[r2SCAN] S at a Σ = 13 (510)[001] symmetric tilt GB in body-centred cubic Mo, 1 solute atom per 0.76 nm² (remark: this method missed its lab check): minimum segregation energy over all sites, relative to a substitutional site in bulk Mo (negative if bound) = -2.97 eV